## monoclinic AlAs3Cs6 in P21/m
r2SCAN+rVV10 shifted to the HSE06 gap results
theoretical absorption threshold measured from the band-gap energy: 0.43 eV
E_onset (direct absorption, α = 10/μm): 2.04 eV
direct absorption coefficient at 589 nm: 15 per μm
theoretical maximum power conversion efficiency of a 0.5 μm thick solar cell from direct absorption: 20.7 %